Calculated properties

rhombohedral MnNiF<sub>6</sub> (R-3), (11-20) surface plane, 4.9 Å thick film by r2SCAN -> IP 8.36 eV
CoAs2O6 (P-31m), (11-20) surface, 4.8 Å film by r2SCAN (remark: not the ground state) -> IP 6.99 eV
tetragonal TiTe<sub>4</sub> (P4/mcc), (110) surface plane, 9.1 Å thick film by mBEEF -> IP 4.97 eV
WMo<sub>3</sub>Se<sub>4</sub>Te<sub>4</sub>, two-dimensional structure by rMS-RPBEl (remark: doubtful) -> IP 5.38 eV